Simulation summary

crystal & space group & system & functional & remark & result & lab value \\
\hline
hybrid organosilica glass (SiCOH) with CH$_{2}$ substituted for one in four bridging oxygens (simulation cell Si$_{32}$C$_{16}$O$_{48}$H$_{32}$) & - & reaction Si-C + NH3 → Si-NH2 + H-C of one molecule with one Si-C bond, one representative 1.87 Å Si–C bond, first shell of attacked Si: 2 O + 2 C, of leaving C: 2 H + 2 Si at 108°, 108° and 120° from the bond, values at the reaction saddle point & r2SCAN+rVV10 & the glass is a bond-switching model & imaginary frequency ν‡ with the rest of the glass network frozen 1024 cm^-1; separation between the Si under attack and the departing C 2.49 angstrom; internuclear distance r between the attacked silicon and the nitrogen of the attacking molecule 1.90 angstrom; d(N_molecule–H_transferred) 1.15 angstrom; separation between the departing carbon and the hydrogen being transferred 1.53 angstrom & - \\
germanium (100)-(2×1) surface with one OH group and one hydrogen atom per dimer and the groups lined up on one side of the row & - & band of the Hf-N stretch of N bonded to two C and Hf (mixed with the rock of CH3 bonded to C; rock of CH3 bonded to N; the highest in wavenumber of 3 such; one mode per cell) at the reacting site after the step O-H* + Hf(NEtMe)4 → O-Hf(NEtMe)3* + HNEtMe, 1.3 nm² supercell & PBEsol & the product may have lower forms & harmonic frequency 559 cm^-1 & - \\
cubic In$_{2}$O$_{3}$ (space group Ia-3) in which Al replaces 1.56% of the In atoms (4.8×10²⁰ cm⁻³) & - & neutral impurity under periodic boundary conditions, site surrounded by 6 O, site-symmetry group -3, cell held at the undoped r2SCAN lattice, without spin-orbit coupling & LAK on r2SCAN geometries & not checked against measurements & calculated E$_{g}$ (undoped host) 1.917 eV & - \\
Si$_{2}$N$_{2}$O in non-crystalline form & - & reaction Si-N + HF → Si-F + H-N of one molecule with one Si-N bond, attack on Si bonded to 4 N, cleaving one typical 1.75 Å bond to N that links 3 Si, at 109° and 121° to that bond & PBE0-D3(BJ) on r2SCAN+rVV10 geometries & the same calculation in r2SCAN+rVV10 missed its lab check on reaction energies; a learned potential made the glass; the attacked bond doesn't fully break & Δ$_{r}$E relative to the infinitely separated molecule and glass, negative if exoergic 0.23 eV & - \\
diamond cubic Si & Fd-3m & Sb on Si's site & HSE06 + a hydrogenic model with r2SCAN's band mass & this method missed its lab check & (+1/0) CTL above the VBM 1.11 eV; (+1/0) CTL below the CBM 0.03 eV & Si (Fd-3m): defect level above the valence band = 1.07 eV (for Sb, donor), defect level below the conduction band = 39 meV (for Sb, donor ground state) \\
Ga(C$_{2}$H$_{5}$)$_{3}$ + HCOOH → Ga(C$_{2}$H$_{5}$)$_{2}$(HCOO) + C$_{2}$H$_{6}$ (gas-phase protonolysis) & - & - & ωB97M-V//ωB97X-D3(BJ) & this method missed its lab check on activation energies & enthalpy of the singlet transition state relative to the separated reactants at 298 K -34.2 kJ mol⁻¹ & - \\
corundum (Al$_{2}$O$_{3}$) & - & C$_{O}$–Si$_{Al}$, charge -3, C1 symmetry, local vibrational mode: the 2nd highest of 2 & PBEsol at r2SCAN's lattice & its lab check passed, but had no case like this & harmonic vibrational frequency 946 cm^-1 & - \\
monoclinic InGaZnO$_{4}$ & P2/m, #10 & point defect Vac$_{Zn}$, Ga and Zn ordered in rows, charge -1, spin 1/2, about Cs symmetry, nucleus: In with 6 O at 2.14 to 2.21 Å, 3.98 Å from the atom with the most spin & PBEsol on HSE06 geometries & this charge is never the stable one; the isotropic part lacks core polarization & isotropic hyperfine coupling constant a$_{iso}$ for ¹¹⁵In -14.7 MHz; ¹¹⁵In anisotropic HF coupling A$_{aniso}$ (A∥ = A$_{iso}$ + 2A_aniso) -0.17 MHz & - \\